DFT results

SiO2 in Ibam; hybrid DFT (HSE06); calculated band gap 7.62 eV; vs experimental value: SiO2 (amorphous, fused silica): band gap 9.0 eV (298 K)
Li2BaTiO4 in No. 121; DFT (PBEsol); calculated band gap 4.51 eV